At the r²SCAN level, the complex formed by a Si antisite on the N site and Hf incorporated on the Si sublattice (Si_N–Hf_Si) in beta-Si3N4 (charge +3, on the N site with 3 Si at 1.73 to 1.74 Å, atom: Si with 3 N at 1.72 to 1.81 Å, 1.7 Å from the defect) (remark: the vacancy's electrons may be shared out unevenly) shows a QTAIM atomic charge of Si in the ground state of 2.10 e and a defect-induced change in the Bader charge on silicon of -0.98 e. According to r²SCAN, the complex formed by a H interstitial defect and Ti incorporated on the Si sublattice (H_i–Ti_Si) in 4H-SiC (4H polytype, +1 charge state, Si site with 4 C neighbors at 1.88–1.89 Å) has an atoms-in-molecules (AIM) charge of one silicon atom 3.2 Å from the defect's center of 2.69 e, an average net Bader charge of 2 silicon atoms at a distance of 3.3 Å from the defect centre of 2.69 e, an average net Bader charge of 2 carbon atoms at a distance of 3.5 Å from the defect centre of -2.73 e, an atoms-in-molecules (AIM) charge of one silicon atom 5.1 Å from the defect's center of 2.70 e and an average net Bader charge of 2 carbon atoms at a distance of 6.0 Å from the defect centre of -2.72 e. At the r2SCAN on r2SCAN+rVV10 geometries level, a Si atom (in SiH2; bonded to 2 H, and to C and Si of the surface) of reacted SiH2 (turned into CH5Si (with CH3 from the slab, on Si)) on trimethylsilylated α-cristobalite SiO2(101) (2.4 OSiMe3/nm², 2.4 OH/nm²) (θ = 0.61 nm⁻²) (remark: one of several forms of this termination; other products may be lower) shows a Q_Bader of Si (ground state) of 1.98 e, a q_Bader(Si) with the core hole (hole charge included) of 0.85 e and a Bader electron gain ΔN of the adsorbate in response to core ionization (overestimates the transferred charge) of 1.30. At the r2SCAN on r2SCAN+rVV10 geometries level, a surface Si atom (bonded to Si and 2 Ge, and to O of the adsorbate; 4.6 Å below the adsorbate-free surface's top heavy atom) beside reacted O3 (split into 2 × O (on Si) and O (on Ge and Si)) on chlorine-passivated Si0.5Ge0.5(100)-2×1 surface (one Cl on each dimer atom) (θ = 0.82 nm⁻²) (remark: one random arrangement of the alloy; other products may be lower) shows a Q_Bader of Si (ground state) of 1.06 e and a q_Bader(Si) with the core hole (hole charge included) of 0.17 e. According to r2SCAN on r2SCAN+rVV10 geometries, a Si atom (bonded to 2 N and 2 C) of intact adsorbed SiMe2(NMe2)2 on clean (010) surface of β-Ga2O3 (θ = 0.73 nm⁻²) (remark: the surface is metastable, as it has a lower form; at best metastable, as a reacted form is lower) has a Q_Bader of Si (ground state) of 2.87 e, a q_Bader(Si) with the core hole (hole charge included) of 2.19 e and a Bader electron gain ΔN of the adsorbate in response to core ionization (overestimates the transferred charge) of 0.18. According to r2SCAN on r2SCAN+rVV10 geometries, a surface Si atom (bonded to O and 2 Si, and to I of the adsorbate; 0.8 Å below the adsorbate-free surface's top heavy atom) beside reacted HI (split into I (on Si) and H (on Si)) on Si(100)-(2×1) with one OH and one H coadsorbed on each dimer in a non-alternating arrangement along the row (θ = 0.85 nm⁻²) (remark: the surface is metastable, as it has a lower form; other products may be lower) has a Q_Bader of Si (ground state) of 1.21 e and a q_Bader(Si) with the core hole (hole charge included) of 0.34 e.